Computed values

HISS predicts that a Si dangling bond (backed by three C) near the interface of SiO2 on the polar faces of 4H-SiC (0.8 Å into the 4H-SiC from interface 1, the Si face, (0001), of 4H-SiC against SiO2, total charge +1, reaction: Si-F → bare Si + F in a nearby bond) (remark: one path at one site in one model; the bonds that change differ from those named; an end point may not be fully relaxed; not checked against measurements) has an energy of the transition state relative to the neutral passivated site alone and a hole at the valence edge of 4H-SiC of 1.36 eV and an energy of the final state relative to the neutral passivated site alone and a hole at the valence edge of 4H-SiC of -0.69 eV.